r²SCAN predicts that HgCd2SSeTe (C2, monoclinic) has a hole mass (harmonic mean over directions) of 0.138 m_e and an energy of mixing from Cd3SSeTe and Hg3SSeTe in the Imm2 structure of -7.098 meV/atom.
sX-LDA gives Au2AgK3As2 (C2/m, monoclinic) a hole mass (harmonic mean over directions) of 0.663 m_e.
r²SCAN predicts that Zn3SiGe2C3S3 (P31m, trigonal) has a hole mass (harmonic mean over directions) of 0.519 m_e.
GGA-PBEsol gives Sc3BiSe6 (P21/m) a hole mass (harmonic mean over directions) of 0.628 m_e.
HLE17 gives an atomically thin sheet of MoWTa2O11 (R3m, rhombohedral) (thickness 1 layer) (remark: doubtful) a hole mass (harmonic mean over directions) of 1.899 m_e.
rev-vdW-DF2 predicts that 2H-WTe2 (remark: doubtful) has a hole mass (harmonic mean over directions) of 0.479 m_e.
TPSS gives BaMgBi2O5 (Immm) a hole mass (harmonic mean over directions) of 0.965 m_e.
HSE06 predicts that Sn6B3O9BrCl2 (R3) has a hole mass (harmonic mean over directions) of 0.991 m_e and an energy of mixing from Sn2BO3Br and Sn2BO3Cl in the P321 structure of 1.520 meV/atom.
optPBE-vdW predicts that Pb4SSe2Te (P4/mmm) (remark: doubtful: the gap is so narrow that the bands may be inverted) has a hole mass (harmonic mean over directions) of 0.142 m_e.
GGA-PBEsol gives ZrLi2Na2S4 (C2/m, monoclinic) (remark: doubtful) a hole mass (harmonic mean over directions) of 0.743 m_e.
r2SCAN+SOC predicts that a sheet of W2S3Te (C2/m) (3 layers) has a hole mass (harmonic mean over directions) of 0.714 m_e.
LDA predicts that CuKRbAs (Ama2, orthorhombic) (remark: doubtful) has a hole mass (harmonic mean over directions) of 2.034 m_e.
r²SCAN predicts that NbBiO4 (C2/c, monoclinic) has a hole mass (harmonic mean over directions) of 0.753 m_e.
r²SCAN gives BeCdSe2 (Pmn21) (remark: doubtful) a hole mass (harmonic mean over directions) of 0.759 m_e.
r²SCAN predicts that ordered In0.2Ga0.8Sb (I-4, tetragonal) has a hole mass (harmonic mean over directions) of 0.047 m_e.
LDA predicts that Ga2Se3 (C2/m, monoclinic) has a hole mass (harmonic mean over directions) of 0.533 m_e.
GGA-PBEsol gives Al2InNP2 (Imm2, orthorhombic) a hole mass (harmonic mean over directions) of 0.512 m_e, a shear modulus (Hill average) of 48.90 GPa, a Young's modulus (Hill average) of 126.1 GPa, a Poisson's ratio (Hill average) of 0.290 and a Vickers hardness (empirical estimate) of 7.383 GPa.
r²SCAN gives Ca4Bi2O (I4/mmm) a hole mass (harmonic mean over directions) of 0.230 m_e.
rVV10 gives a sheet of 4H-AgI (P63mc) (3 layers) a hole mass (harmonic mean over directions) of 0.473 m_e.
rVV10 gives an atomically thin sheet of CdCaI4 (C2/m, monoclinic) (thickness of 2 layers) (remark: doubtful) a hole mass (harmonic mean over directions) of 0.723 m_e.
LDA predicts that CdZn2SeTe2 (I-4m2) has a hole mass (harmonic mean over directions) of 0.130 m_e.
HSE06 gives NaAgGaAlO4 (I-4) (remark: doubtful) a hole mass (harmonic mean over directions) of 2.328 m_e.
LDA gives CsI2F (P4/mmm, tetragonal) a hole mass (harmonic mean over directions) of 1.163 m_e.
r²SCAN gives GeS2 (P21/c, monoclinic) (remark: doubtful) a hole mass (harmonic mean over directions) of 0.830 m_e.
rVV10 gives an atomically thin sheet of ordered GaTe0.5S0.5 (P63mc, hexagonal) (thickness 1 layer) a hole mass (harmonic mean over directions) of 0.176 m_e.
GGA-PBEsol predicts that Cd4Mg2TeSe5 (P1, triclinic) has a hole mass (harmonic mean over directions) of 0.286 m_e and an energy of mixing from MgCd2Te3 and MgCd2Se3 in the Cc structure of 11.06 meV/atom.
r2SCAN+D3(BJ) predicts that HfP2O6F2 (P-3m1, trigonal) (remark: doubtful) has a hole mass (harmonic mean over directions) of 2.229 m_e.
LAK gives TaBa2Li3N4 (C2/c, monoclinic) a hole mass (harmonic mean over directions) of 1.807 m_e.
HSE06 gives ordered Rb0.5Na0.5HgBr3 (R-3, rhombohedral) (remark: doubtful) a hole mass (harmonic mean over directions) of 1.651 m_e.
r²SCAN gives LuYLa2O6 (R3, rhombohedral) a hole mass (harmonic mean over directions) of 1.590 m_e, a shear modulus (Hill average) of 50.21 GPa, a Young's modulus (Hill average) of 133.6 GPa, an energy of mixing from LaLuO3 and LaYO3 in the R-3 structure of 0.278 meV/atom, a Poisson's ratio (Hill average) of 0.330 and a longitudinal speed of sound in a polycrystal of 5.429 km/s.
rVV10 predicts that an atomically thin sheet of ReSeTe (P-1, triclinic) (thickness 1 layer) has a hole mass (harmonic mean over directions) of 0.753 m_e.
GGA-PBEsol predicts that ScNa2SbSe4 (P2/m, monoclinic) (remark: doubtful) has a hole mass (harmonic mean over directions) of 0.326 m_e.